(100)-oriented InAgKCl6 surface in #5, 10.4-Å-thick slab; r2SCAN; mean distance to the nearest neighbour 2.503 Å; distance between the film's outermost nuclei 9.719 Å; shortest distance between two atoms 2.356 Å
Sn2Rh in #140; r2SCAN+SOC; density of states within about 0.4 eV of the Fermi level 0.353 states/eV per atom
W3MoZr2O16 in #1; HSE06; median energy of the optical transitions 8.677 eV
cubic Al3Zr; LDA; density of states within about 0.4 eV of the Fermi level 0.420 states/eV per atom
B20 RuSi; PBEsol+DMFT; largest lasting moment of a d shell in the paramagnet 0.071 μB; largest instantaneous moment of a d shell 1.423 μB
Ni3Pt3Ge2Si4 in #25, aluminum replacing silicon (site 3 of 4), 1 in every 16 substituted; optB88-vdW (remark: doubtful: it includes the strain energy of another functional's geometry); substitution energy -1.0 eV
(100)-oriented Mo4Sc3 surface in #139, 6.3-Å-thick slab; HSE06; theoretical band gap 0.0 eV
HfS2 in #227; HSE06; theoretical smallest direct gap 1.450 eV
Cu3CaGe4O12 in #204; PBEsol; formation energy -1.5 eV/atom
Y6As5S in #12, scandium replacing yttrium (site 2 of 2), 1 in every 18 substituted; SevenNet-0 (machine-learned potential); substitution energy 0.4 eV
NbZr3Si4C8 in #6, boron replacing carbon (site 1 of 8), 1 in every 16 substituted; PBEsol+DMFT; largest lasting moment of a d shell in the paramagnet 0.057 μB; largest instantaneous moment of a d shell 1.627 μB
(010)-oriented Al2In3P3Sb2 surface in #8, 4.2-Å-thick slab; HSE06; electron affinity 3.4 eV
Al4Pt3IrY2 in #115, neutral platinum-on-iridium antisite defect, 40-atom host supercell, chemical potentials taken from the elemental phases; PBEsol; formation energy -0.5 eV
(110)-oriented Al4Cu5 surface in #139, 16.7-Å-thick slab; HSE06 (remark: doubtful: it includes the strain energy of another functional's geometry); surface energy 1.4 J/m2
CoNi4 in I4/m; TM (remark: doubtful: it includes the strain energy of another functional's geometry); formation energy 0.0 eV/atom
VGeO4 in I41md, (110) surface, 8.9 Å film; PBEsol; theoretical band gap 0.0 eV